{"formula": "indium phosphide", "sg": "F-43m", "case": "missing indium atom at the phosphorus-terminated core of the 90° Shockley partial, Burgers vector 1/6⟨112⟩, line along ⟨110⟩, glide plane (111), core structure: glide set, with the double-period reconstruction, one defect per 16.7 Å of line", "xc": "HSE06 on r2SCAN geometries", "remark": "the same calculation in r2SCAN missed its lab check in Si; includes the potential of a charged line, which depends on the cell; a neighbour fills the vacancy at the core or in the bulk", "Eb to the dislocation (Eb > 0 attractive), EF at midgap, q_core = -1, q_bulk = +1 [eV]": 1.36, "defect–dislocation interaction energy at defect charge q = -3, with attraction counted as positive [eV]": 1.94}
{"formula": "gallium arsenide", "sg": "F-43m", "case": "Bi_As at the As core of the 30° Shockley partial dislocation, Burgers vector 1/6⟨112⟩, line along ⟨110⟩, glide plane (111), core structure: glide set, with its core atoms paired along the line, one defect per 16.0 Å of line", "xc": "HSE06 on r2SCAN geometries", "remark": "the same calculation in r2SCAN missed its lab check in Si", "defect–dislocation interaction energy at defect charge q = 0, with attraction counted as positive [eV]": 0.36}
{"formula": "silicon", "sg": "Fd-3m", "case": "Co substituting for Si at the 30° Shockley partial, Burgers vector 1/6⟨112⟩, line along ⟨110⟩, glide plane (111), core structure: glide set, with its core atoms paired along the line, one defect per 15.4 Å of line", "xc": "HSE06 on r2SCAN geometries", "remark": "the same calculation in r2SCAN missed its lab check; for the charge and state that HSE06 prefers", "defect–dislocation interaction energy at defect charge q = -1, with attraction counted as positive [eV]": 0.93, "defect–dislocation interaction energy at defect charge q = 0, with attraction counted as positive [eV]": 0.63}
{"formula": "SiC", "sg": "P63mc", "case": "Nb on Si's site at the C core of the basal 30° Shockley partial, 4H polytype, Burgers vector 1/3⟨1-100⟩, line along ⟨11-20⟩, glide plane (0001), core structure: glide set, with its core atoms paired along the line, one defect per 12.3 Å of line", "xc": "r²SCAN", "remark": "this method missed its lab check in Si; the core shifts or is rebuilt, so it depends on the defects' spacing", "Eb to the dislocation (Eb > 0 attractive), EF at midgap, q_core = -1, q_bulk = +1 [eV]": 1.42, "defect–dislocation interaction energy at defect charge q = +1, with attraction counted as positive [eV]": 0.80, "defect–dislocation interaction energy at defect charge q = 0, with attraction counted as positive [eV]": 1.61, "defect–dislocation interaction energy at defect charge q = -1, with attraction counted as positive [eV]": 3.02}